DFT results

compound	space group	system	experiment	method	remark	result
BaSnF6 (barium hexafluorostannate)	Fm-3m, no. 225	-	-	HSE06	-	calculated band gap 8.18 eV
Pd2NiTi3Ge3	Amm2, no. 38	uniaxial strain ε = +3% along [100]	-	r²SCAN	without LO-TO splitting	top zone-centre optical mode 278 1/cm
HP-bismuth oxide	-	ε_biax = +0.8% in the (10-10) plane	-	r²SCAN	-	strain energy 0.605 meV per atom; average in-plane stress (tensile positive) 0.731 GPa
AgCl (silver chloride)	P42/mnm, no. 136	-	AgCl (Fm-3m): static permittivity 12.3 (at 2 MHz)	PBEsol	doubtful	εs 6.6
SnCs2BrCl3I2	Fmm2, no. 42	-	-	HSE06	-	calculated band gap 2.33 eV
Mn3FeNi2	P4/mmm	+1.5% biaxial strain in the (110) plane	-	BLYP	doubtful: the cells may be in different spin or electronic states, so their differences needn't come from the stated change	density of states N(E) averaged over approximately EF ± 0.2 eV 0.841 states/eV per atom; spin polarization around the Fermi energy 10.50 %; largest on-site spin moment 3.467 Bohr magnetons
Zn3Pd2Sc	P4mm, no. 99	-	-	MACE-MPA-0 (machine-learned potential)	-	atomic volume 15.8 A^3/atom
Cu4TiAgPt4	Pmmm, no. 47	under 5 GPa pressure	-	PBEsol	-	calculated band gap 0.00 eV
ZnHf4Mg	P4/mmm, no. 123	-	-	vdW-DF2	-	density of states N(E) averaged over approximately EF ± 0.4 eV 0.829 states/eV per atom
Ga2AlPSb2	Cm, no. 8	-	-	PBEsol	-	atomic volume 25.9 A^3/atom
MgCaGe	P63mc, no. 186	-	-	PBEsol	-	E_f -0.53 eV per atom
Cs2Sb2OTe3	P1, no. 1	-	-	r²SCAN	-	ρ 4.566 g/cc; nearest-neighbor distance averaged over all atoms 2.586 Å; unit-cell parameter a 6.926 Å; b 7.533 Å; cell parameter along the c axis 7.683 Å; first-shell ⟨d⟩ at the O site 1.986 Å
OsPt4	I4/m	-	-	mBEEF	-	density of states N(E) averaged over approximately EF ± 0.2 eV 0.892 states/eV per atom
Zn3S2Te	I-4m2, no. 119	-	-	PBEsol	-	VRH shear modulus G 29.24 GPa; aggregate Young's modulus Y (VRH) 76.59 GPa; c11 116.9 GPa; c12 32.22 GPa; c13 54.39 GPa
MnNa3H6	R-3, no. 148	ε_biax = -1.2% in the (11-20) plane	-	r²SCAN	-	atomic volume 10.5 A^3/atom
Al3GaIn2N6	P31m, no. 157	-	-	LDA	doubtful: it includes the strain energy of another functional's geometry	E_f -0.95 eV per atom